Calculated properties

An O atom (neighbours Zn at 1.91 Å (which has 4 O), Ga at 1.94 Å (5 O), In at 2.06 Å (5 O)) in reduced-density amorphous InGaZnO4 (ρ = 5.53 g cm⁻³) (no defects, quench #1, broadening = 1 eV, energy calibrated to expt. ZnO peak) was studied in LAK with a full core hole on r²SCAN geometries (remark: such values missed their lab check; a learned potential made the glass), where its peak energy of the O K-edge absorption (5th of 5 peaks) equals 546.4 eV.